compound, symmetry, system, functional, result
HgNi3O4, P-3m1, (01-12) surface, r2SCAN meta-GGA, surface energy 0.81 J m⁻²
Cu2NbO3, P-1, -, r2SCAN meta-GGA, magnetic moment 0.00 Bohr magnetons per atom
B₃LiO₅, P2₁, -, r2SCAN meta-GGA, modulus of elasticity in shear 136 GPa; E-modulus 321 GPa
Fe3IrCd, P-1, -, r2SCAN meta-GGA, formation energy from the elements -0.03 eV atom⁻¹
In₂MoRuSe₆, P1, ISPIN = 1, r2SCAN+rVV10, formation energy from the elements -0.59 eV atom⁻¹
Ba₃MgTe₄, P-42₁c, -, r2SCAN meta-GGA, volume per atom 37.9 Å³/atom
Al₉Ca₄Mn₃Y₂, C2/m, -, r2SCAN meta-GGA, calculated density 3.32 g/cm^3; decomposition energy (negative if stable) 25 meV atom⁻¹; crystal binding energy relative to isolated atoms 3.61 eV atom⁻¹; electronic DOS g(E_F) 0.54 per eV per atom
YMnInO5, Cm, -, r2SCAN+U, formation energy from the elements -2.50 eV atom⁻¹